rhombohedral Ba2ZnTeO6 (01-12) [R-3m, #166] was studied in r²SCAN, where its E_vac − E_VBM equals 4.66 eV.
Within r2SCAN+rVV10, orthorhombic GeSeS (110) [I212121, #24] is found to have an E_vac − E_VBM of 6.19 eV.
double perovskite strontium copper tellurate (112) was studied in r2SCAN+U+rVV10, where its E_vac − E_VBM equals 6.56 eV.
monoclinic Ag3SeF2 (11-1) [P21/c, #14] was studied in r2SCAN+rVV10, where its E_vac − E_VBM equals 5.99 eV.
Within r²SCAN, the (101) surface of TaBO4 [I41/amd] is found to have an E_vac − E_VBM of 7.48 eV.
The (001) surface of KMgSb [P4/nmm] was studied in r²SCAN, where its E_vac − E_VBM equals 2.36 eV.
Within r²SCAN, monoclinic Mg5CdS6 (10-1) [C2/m, #12] is found to have an E_vac − E_VBM of 5.50 eV.
Within r²SCAN, orthorhombic ZnScAlO4 (110) [Cmcm, #63] is found to have an E_vac − E_VBM of 6.28 eV.
triclinic CaSi2O5 (211) was studied in r²SCAN, where its E_vac − E_VBM equals 6.77 eV.
Within r2SCAN+rVV10, monoclinic Cu2CdGeTe2Se2 (100) [C2, #5] is found to have an E_vac − E_VBM of 4.90 eV.
rhombohedral chromium germanium tritelluride (0001) [R-3, #148] was studied in r2SCAN+rVV10, where its E_vac − E_VBM equals 5.24 eV.
Within r2SCAN+D4, orthorhombic Nd3N2SeBr (100) [Pnma, #62] (remark: 4f levels left out) is found to have an E_vac − E_VBM of 3.65 eV.
Within r2SCAN+rVV10, calcite-type aluminium orthoborate (10-14) is found to have an E_vac − E_VBM of 7.85 eV.
tetragonal Ag2HgGeSe4 (001) [I-42m, #121] was studied in r²SCAN, where its E_vac − E_VBM equals 5.22 eV.
Within r²SCAN, monoclinic InNb3O9 (10-2) [P21/m, #11] is found to have an E_vac − E_VBM of 7.29 eV.
tetragonal CaSnSe2 (100) [I41/amd, #141] was studied in r2SCAN+rVV10, where its E_vac − E_VBM equals 4.26 eV.
Within r²SCAN, the (110) surface of Ag5SiO4 [Pnnm] is found to have an E_vac − E_VBM of 5.73 eV.
Within r2SCAN+rVV10, triclinic YAu3(NO2)4(NO3)16 (10-2) [P-1, #2] is found to have an E_vac − E_VBM of 7.85 eV.
tetragonal HgBeSe2 (102) [I-42d, #122] was studied in r2SCAN+rVV10, where its E_vac − E_VBM equals 5.94 eV.
monoclinic Na2NiO3 (10-1) [C2/m, #12] (no spin) was studied in r²SCAN, where its E_vac − E_VBM equals 4.48 eV.
Within r²SCAN, the (011) surface of orthorhombic YF3 [Pnma] is found to have an E_vac − E_VBM of 8.21 eV.
Within r2SCAN+D4, triclinic Te3SeO8 (001) [P-1, #2] is found to have an E_vac − E_VBM of 6.36 eV.
Within r2SCAN+rVV10, the (0001) surface of PtSe2 [R-3m] is found to have an E_vac − E_VBM of 5.47 eV.
The (01-12) surface of delafossite AgScO2 [R-3m] was studied in r²SCAN, where its E_vac − E_VBM equals 5.43 eV.
tetragonal MgCd4Te5 (210) [I-4, #82] was studied in r2SCAN+rVV10, where its E_vac − E_VBM equals 5.64 eV.
monoclinic NaInSi2O6 (11-1) [C2/c, #15] was studied in r²SCAN, where its E_vac − E_VBM equals 6.49 eV.
tetragonal SnGe2Si (100) [I-42d, #122] was studied in r2SCAN+rVV10, where its E_vac − E_VBM equals 5.06 eV.
orthorhombic magnesium orthogermanate (110) [Imma, #74] was studied in r²SCAN, where its E_vac − E_VBM equals 6.00 eV.
Within r²SCAN, a (0001) slab of pyrophanite (manganese metatitanate) is found to have an E_vac − E_VBM of 4.19 eV.
rhombohedral Hg5SeS4 (11-20) [R3m, #160] was studied in r²SCAN, where its E_vac − E_VBM equals 5.70 eV.
orthorhombic Ag2SnSe2S (100) [Cmc21, #36] was studied in r2SCAN+rVV10, where its E_vac − E_VBM equals 5.57 eV.
α-bismuth orthoniobate (010) was studied in r²SCAN, where its E_vac − E_VBM equals 5.56 eV.